Computed values

Task: estimate the r2SCAN result for Na3Pu2TaN6 (C2/m).
Answer: magnetization M 0.5 μ_B/atom

Q: What does r2SCAN+rVV10 give for the radium neptunium sulfide Ra₂NpS₆ (P4₂/nmc, no. 137)?
A: The magnetization M is 0.3 μ_B/atom.

Q: What does r2SCAN+rVV10 give for LaGdO2I2 (P4mm)?
A: The magnetization M is 0.0 μ_B/atom.

Task: estimate the r2SCAN+rVV10 result for Ba₆As₃O₂ (I4/mmm, no. 139).
Answer: magnetization M 0.0 μ_B/atom

Task: estimate the r2SCAN result for the potassium sodium technetium oxide KNa₃TcO₅ (C2/m, no. 12).
Answer: magnetization M 0.0 μ_B/atom

Q: What does r2SCAN give for the scandium aluminum oxide Sc₃AlO (P6₃/mmc, no. 194)?
A: The magnetization M is 0.2 μ_B/atom.

Task: estimate the r2SCAN result for the Fe-Pd-Cu-Ga compound FePd₄CuGa₂ (P4/mmm, no. 123).
Answer: magnetization M 0.0 μ_B/atom

Task: estimate the r2SCAN result for Eu₂O₂(CN₂) (P-3m1, no. 164).
Answer: magnetization M 1.7 μ_B/atom

Q: What does r2SCAN give for the yttrium zinc sulfide Y₄Zn₂S (C2/m, no. 12)?
A: The magnetization M is 0.0 μ_B/atom.

Q: What does r2SCAN give for YbSiF₇ (P2₁, no. 4)?
A: The magnetization M is 0.1 μ_B/atom.

Q: What does r2SCAN+U give for manganese metatitanate (C2/m, no. 12)?
A: The magnetization M is 0.0 μ_B/atom.

Q: What does r2SCAN give for the cobalt rhodium antimonide Co₃RhSb₄ (P2/m, no. 10)?
A: The magnetization M is 0.0 μ_B/atom.